DFT results

With DFT (r2SCAN), we obtain for interstitial O at the asymmetric 70° grain boundary (10 -6 -4 1)/(8 -6 -2 -9) in hcp Ru (site ranked 100 of 137 from the most stable by a learned potential, 0.99 solute atoms per nm²) a minimum O-Ru internuclear distance of 1.99 Å, an O solute Bader net charge of -0.99 e and an oxygen solute atomic volume from Voronoi tessellation of 11.1 Å3.